Simulation summary

formula & space group & system & theory & substitution energy [eV] \\
\hline
rock-salt TiC & #225 & O$_\text{C}$ center, 1 in 16 & SevenNet-l3i5 (machine-learned potential) & -4.49 \\